First-principles data

- wurtzite AlN (space group P63mc), Ru on Al's site, charge -1, spin 1, about C3v symmetry, nucleus: Al with 4 N at 1.82 to 1.90 Å, 3.15 Å from the atom with the most spin, mean of 6 alike: r²SCAN on HSE06 geometries (remark: the ground state is unsure) ²⁷Al nuclear quadrupole coupling constant (NQCC) -5.38 MHz, N↑ − N↓ in the atom's Voronoi cell 0.020 electrons
- α-aluminium oxide (space group R-3c), Re_Al defect, charge +1, spin 3/2, about C3 symmetry, nucleus: Al with 6 O at 1.85 to 1.98 Å, 3.53 Å from the atom with the most spin, mean of 3 alike: r²SCAN on HSE06 geometries (remark: the sign means little, as η is near 1) ²⁷Al nuclear quadrupole coupling constant (NQCC) -1.37 MHz